DFT results

At the r²SCAN+rVV10 level, a zero-bias MIM junction of FE HfO$_{2}$(111) (Pca2_1) with Ru(0001) on both sides (6 cation planes thick, hcp Ru strained to fit the film, abrupt single-domain model, polarization counted from cubic fluorite, polarized from bottom to top, with one O vacancy just under cation plane 3 from the bottom (by its place in the cubic fluorite), on a site that is threefold in the bulk, one per 45 Å², neutral cell, planes counted from the interface that the polarization points away from) (remark: not checked against measurements) shows a mean cation Bader charge in cation plane 1 of 2.56 e, a mean cation Bader charge in cation plane 2 of 2.56 e, a mean cation Bader charge in cation plane 3 of 2.54 e, a mean cation Bader charge in cation plane 4 of 2.66 e, a mean cation Bader charge in cation plane 5 of 2.66 e and a mean cation Bader charge in cation plane 6 of 2.50 e.
According to rev-vdW-DF2, Nb on NbSi$_{2}$(10$\bar{1}$2), Si-terminated and precovered with 15.6 Si adatoms/nm² (1.53 nm² of surface per periodic cell) (remark: the surface itself rearranges; the layer rearranges into a lower form than its reference; an adsorbed state may be short-lived; the layer has a lower arrangement that the search missed; the layer is metastable) has a net Bader charge on the adsorbate of 0.76 e, a work function change on adsorption of 0.01 eV and a highest harmonic wavenumber of the adsorbate of 234 cm-1.
At the HISS level, a Si vacancy near the interface of SiO2 on the polar faces of 4H-SiC (model 3) (0.6 Å into the 4H-SiC from interface 1, the Si face, (0001), of 4H-SiC against SiO2, at a site bonded to 3 C + 1 O) (remark: one site in one model; a metastable level in HSE06; the defect moves or rebonds away from this site; includes a wider rearrangement of the stack; the same calculation in HSE06 missed its lab check) shows a transition level above valence band of 4H-SiC (0/-1) of 2.83 eV.
At the RPBE on r²SCAN+rVV10 geometries level, (0001)-oriented wurtzite-type Ga$_{0.67}$Sc$_{0.33}$N between Ti-terminated TiB$_{2}$(0001) electrodes at zero bias (8 cation monolayers (ML), ordered zigzag-chain arrangement of the rarer cation, AlB$_{2}$-type TiB$_{2}$ lattice-matched to the film by strain, one domain) (remark: not checked against measurements; the electrode is strained by up to 5.3%; an interface reacted; rough, as the potential in the film isn't linear) shows an out-of-plane electric field in the film (negative if it opposes the polarization) of 1.9 MV/cm.
According to r²SCAN, Zn on Ta's site in TaN (P-62m) (the lowest of the inequivalent sites) has a Bader charge of Zn of 0.92 e, a magnetic moment of Zn of 0 μB, a relaxation volume of -1.1 Å³ and a shortest Zn-N distance of 2.03 Å.
According to PBEsol ΔSCF on r²SCAN+rVV10 geometries, a C atom (bonded to H, 2 C and Hf; one of 5 alike) of intact adsorbed HfCp(NMe2)3 on bare Cu(100) (coverage 0.99 per nm²) (remark: not checked against measurements; the hole is probably overscreened in this small cell; a charge-transfer final state, so the main line may lie higher) has a core-level C 1s binding-energy shift (relative to C bonded to H, 2 C and Hf in gaseous HfCp(NMe2)3, after adding the adsorbate-free surface's work function) of 0.15 eV.
According to r²SCAN on rescaled PBEsol geometries, a substrate-free layer, 0.68 nm thick, parallel to the (111) plane of cubic platinum (Fm$\bar{3}$m, cubic) (3-atomic-layer slab, ordered O adsorption on the top side at a coverage of 7.5 × 10¹⁴ atoms/cm², conduction along [1$\bar{2}$1] at 300 K) (remark: not checked against measurements) has a ballistic conductance per width (Fermi level shifted by -0.2 eV) of 9.49 G₀/nm, a ballistic conductance per width (Fermi level shifted by -0.1 eV) of 8.52 G₀/nm, a ballistic conductance per width (Fermi level shifted by +0.1 eV) of 9.39 G₀/nm and a ballistic conductance per width (Fermi level shifted by +0.2 eV) of 9.44 G₀/nm.
According to DD-PBE0 on HSE06 geometries, F$_{\mathrm{N}}$–Fe$_{\mathrm{Ga}}$ in wurtzite gallium mononitride (P6$_{3}$mc, hexagonal) (charge +2, spin 5/2, about Cs symmetry, nucleus: F with 1 Fe at 2.10 Å and 3 Ga at 2.21 to 2.31 Å, part of the defect, 2.1 Å from the atom with the most spin) has an isotropic ¹⁹F hyperfine coupling a of 62.8 MHz, an axial ¹⁹F hyperfine coupling b (A∥ = a + 2b) of 15.8 MHz and a net spin on the atom (in its Voronoi cell) of 0.069 electrons.
At the LAK on r²SCAN geometries level, the metal with the most spin at an O vacancy holding one H (charge 0; with one electron trapped on metals) in amorphous In-Zn oxide (In:Zn = 1:5) (remark: not checked against measurements; a learned potential made the glass; the isotropic part lacks core polarization; such forms are almost never the stable ones; most sites may ionize in a larger cell; some sites aren't minima in HSE06; some sites have a separate and much higher structure than the next lower charge's) shows an isotropic ¹¹⁵In hyperfine coupling (mean over 6 sites where that is In) of 3227 MHz, an isotropic ¹¹⁵In hyperfine coupling (lowest of 6 sites where that is In) of 1024 MHz, an isotropic ¹¹⁵In hyperfine coupling (highest of 6 sites where that is In) of 6540 MHz and a scatter (1σ) of the isotropic ¹¹⁵In hyperfine coupling (over 6 sites where that is In) of 1979 MHz.
According to r²SCAN, interstitial Ir in amorphous Si$_{2}$N$_{2}$O (defect charge -1, energetically preferred site of each cell, arithmetic mean over cells) (remark: a learned potential made the glass; the guest binds to a flaw of the glass in some cells) has a Bader charge of Ir of -0.83 e and a net spin moment of 0.0 μB.
According to rev-vdW-DF2, the reaction Rh(CH2CHCH2)(CO)2* + O* → Rh(CH2CHCH)(CO)2* + OH* on Rh(111) precovered with 7.9 O per nm² (1.01 nm² cell) (remark: the layer rearranges into a higher form than its reference, and a lower one may exist; the search may have missed a lower arrangement of the layer) has a C-H distance in the transition state (breaking bond) of 1.34 Å, a H-O distance in the transition state (forming bond) of 1.26 Å, a magnitude of the transition state's imaginary frequency (rigid slab) of 1300 cm-1, a net Bader charge on the adsorbate in the transition state of -0.35 e and a zero-point correction to the forward barrier of -0.16 eV.
At the r²SCAN level, vanadium (V, which isn't a vacancy) on Si's site in Si2N2O (Cmc21) (net spin 1 μB at charge 0 and 2 μB at charge -1) (remark: such barriers missed their lab check, and real ones can be far lower) shows a classical capture barrier from the configuration-coordinate curves (electron capture at charge 0) of 1.03 eV, a Marcus capture barrier (electron capture at charge 0) of 0.97 eV, a classical capture barrier from the configuration-coordinate curves (hole capture at charge -1) of 1.38 eV and a Marcus capture barrier (hole capture at charge -1) of 1.24 eV.
According to ωB97X-D3(BJ), the gas-phase protolysis Sn(CH3)4 + CH3C(O)OH → Sn(CH3C(O)O)(CH3)3 + CH4 has an activation entropy at 298 K and 1 bar (from separated reactants, singlet path) of -166.1 J/(mol K) and a zero-point contribution to the activation enthalpy (from separated reactants, singlet path) of -6.4 kJ/mol.
According to HSE06, Al$_{\mathrm{In}}$–W$_{\mathrm{In}}$ in bixbyite diindium trioxide (charge-state-specific ground-state geometry) (remark: not checked against measurements) has a change in formation energy at a hydrostatic volume change of -1.5% (charge +3, Fermi level at the valence band top) of -162 meV, a change in formation energy at a hydrostatic volume change of +1.5% (charge +3, Fermi level at the valence band top) of 150 meV, a change in formation energy at -2% biaxial strain in the (001) plane in the most favourable orientation (charge +3, Fermi level at the valence band top) of -150 meV, a change in formation energy at +2% biaxial strain in the (001) plane in the most favourable orientation (charge +3, Fermi level at the valence band top) of 223 meV, a change in formation energy at -1% strain under uniaxial stress along [110] in the most favourable orientation (charge +3, Fermi level at the valence band top) of -29 meV and a change in formation energy at +1% strain under uniaxial stress along [110] in the most favourable orientation (charge +3, Fermi level at the valence band top) of 29 meV.
According to LAK on r²SCAN geometries, an O atom (bonded to 3 In and 1 Ga; 2.53 Å from the defect) at interstitial H (charge -1; as H on metal; nearest metals Ga at 1.6 Å, In at 2.6 Å, Ga at 2.7 Å, Zn at 2.7 Å and Ga at 2.8 Å) in amorphous mixed oxide of indium, gallium and zinc in the atomic proportions 2:1:1 (remark: such values missed their lab check; a learned potential made the glass; usually not the lowest form at this charge) has a quadrupole coupling C_Q of ¹⁷O of 3.83 MHz.
At the r²SCAN level, an interstitial metal atom, W, in organosilicate low-k dielectric (SiCOH) with [CH3]/[Si] = 2/3 (defect charge +1, energetically preferred site of each cell, arithmetic mean over cells) (remark: the glass is a bond-switching model) shows a Bader charge of W of 1.67 e and a net spin moment of 2 μB.
According to HSE06 ΔSCF on r²SCAN+rVV10 geometries, an N atom (in C7H11HfN; bonded to 2 C and Hf, and to Zr of the surface) of the adsorbed product of the step O-H* + O-Hf(C5H5)(NMe2)2* → (O)2Hf(C5H5)(NMe2)* + HNMe2 (earlier: HfCp(NMe2)3 binds at O-H and loses NMe2 as HNMe2) on monoclinic ZrO$_{2}$($\bar{1}$11) hydroxylated to 4.5 bridged OH groups/nm² (θ = 0.75 nm⁻²) (remark: not checked against measurements; the product may have lower forms) has a core-level N 1s binding-energy shift (relative to N bonded to 2 C and Hf in gaseous HfCp(NMe2)3, a mean over 3 such atoms) of 0.05 eV.
According to r²SCAN ΔSCF on r²SCAN+rVV10 geometries, an N atom (bonded to 2 H and C, and to Al of the surface; donating an H bond to O) of intact adsorbed (3-aminopropyl)triethoxysilane on OH-terminated amorphous Al$_{2}$O$_{3}$ (7.2 OH nm⁻²) (θ = 0.45 nm⁻²) (remark: its lab check passed, but had no case like this; one small patch, and a learned potential made the glass; the surface is metastable, as it has a lower form) has a core-level N 1s binding energy (from the vacuum level of the adsorbate-free surface, calibrated to one measured line) of 405.23 eV.
According to B3LYP-D4/C-PCM, the first intermediate of the wet-etch step in which aqueous F⁻ breaks the Si-Si bond of Si(SiH$_{3}$)(OH)$_{2}$-SiH$_{3}$ (cluster model of silicon) (1 further explicit water, etchant at 1 mol/L, associative path; at this point: adduct) has a Si-Si distance (bond to the leaving group) of 2.362 Å, a Si-F distance (new bond) of 1.829 Å and an angle between the new bond and the bond to the leaving group of 87 degrees.
At the RPBE//r²SCAN+rVV10 level, the etch step *HfF4 + HF(g) → *HfF4-F + H (on 1 O), where F is shared with Hf (HF splitting its H-F bond) on amorphous HfO2 with 6.7 F per nm² (at a site where one Hf atom starts bonded to O at 1.96, O at 2.03, O at 2.03, F at 2.16, F at 2.18, F at 2.25, F at 2.43 Å, 1.19 nm² cell) (remark: not checked against measurements; a barrierless path may exist; a higher saddle may lie on the way; one patch of a glass that a learned potential made; one site of one small amorphous model; the saddle covers only a later part of the step; the surface is metastable, as it has a lower form) shows an activation barrier (from the adsorbed state) of 0.48 eV and a transition-state energy (relative to the separated reactants) of -0.16 eV.
According to r²SCAN, a free-standing 0.46 nm thick (0001) film of Ti (P63/mmc) (2 atomic layers) (remark: magnetic here, unlike the bulk, perhaps spuriously) has a largest atomic magnetic moment of 1.06 μB, a lowest atomic magnetic moment (negative if opposed to the largest) of -1.06 μB and a net sum of the atomic magnetic moments (per 2-atom cell) of 0.00 μB.
According to r²SCAN on r²SCAN+rVV10 geometries, the reaction B-N + H2S → B-SH + H-N of one molecule with one B-N bond in sp²-bonded amorphous BN (representative scissile bond of 1.46 Å, attacked B center 3-fold coordinated by N, departing N 3-fold by B, angled 121° and 129° from that bond) (remark: the same calculation in r2SCAN+rVV10 missed its lab check on reaction energies; the glass is a bond-switching model) has a reaction energy (from the free gas and the empty glass, negative if favourable) of 0.73 eV.
According to HSE06, a N$_{\mathrm{O}}$ center in cubic lanthanum sesquioxide (remark: r2SCAN misplaces the host's 4f levels; an unsure finite-size correction; the carriers may be the host's own; a charge may not be stable; the host's gap may be too narrow; not checked against measurements) has a transition level above valence band (+5/+4) of 0.40 eV and a transition level below conduction band (+5/+4) of 4.54 eV.
At the r²SCAN level, a pair of substitutional titanium (replacing aluminum) and interstitial nitrogen atoms in cubic ruthenium monoaluminide (Pm$\bar{3}$m, cubic) (CsCl-type structure, 108-site supercell, separation 4.51 Å, 1 shared host neighbour, N with 2 Al and 4 Ru neighbours) shows a shortest N-Al distance of 1.82 Å.